Calculated properties

hexagonal ScZrSnC (space group P6_3mc, #186) by r²SCAN -> Sc-3d N(EF) per eV per Sc atom 0.32, Zr-4d N(EF) per eV per Zr atom 0.44, Sn-5s N(EF) per eV per Sn atom 0.018, Sn-5p N(EF) per eV per Sn atom 0.13, C-2p N(EF) per eV per C atom 0.041
monoclinic La8Ag2Ga (space group C2/m, #12) by r²SCAN -> La-5d N(EF) per eV per La atom 0.90, La-4f N(EF) per eV per La atom 0.10, Ag-4d N(EF) per eV per Ag atom 0.052, Ga-4s N(EF) per eV per Ga atom 0.032, Ga-4p N(EF) per eV per Ga atom 0.32
rhombohedral V2IrC (space group R-3m, #166) by r²SCAN -> V-3d N(EF) per eV per V atom 1.01, Ir-5d N(EF) per eV per Ir atom 0.69, C-2p N(EF) per eV per C atom 0.061
tetragonal LaMg8 (space group I4/mmm, #139) by r²SCAN -> La-5d N(EF) per eV per La atom 0.90, La-4f N(EF) per eV per La atom 0.057
Cu3Au2Zn8 (space group Cmmm) by r²SCAN -> Cu-3d N(EF) per eV per Cu atom 0.067, Au-5d N(EF) per eV per Au atom 0.050, Zn-3d N(EF) per eV per Zn atom 0.006
Ti4Rh5In (space group P4/mmm) by r²SCAN -> Ti-3d N(EF) per eV per Ti atom 1.46, Rh-4d N(EF) per eV per Rh atom 0.59, In-5s N(EF) per eV per In atom 0.038, In-5p N(EF) per eV per In atom 0.18
YNi2Ga3 (space group P6/mmm) by r²SCAN -> Y-4d N(EF) per eV per Y atom 0.56, Ni-3d N(EF) per eV per Ni atom 0.40, Ga-4s N(EF) per eV per Ga atom 0.050, Ga-4p N(EF) per eV per Ga atom 0.20
tetragonal VNi4P2 (space group P4_2/mnm, #136) by r²SCAN -> V-3d N(EF) per eV per V atom 1.05, Ni-3d N(EF) per eV per Ni atom 0.47, P-3p N(EF) per eV per P atom 0.20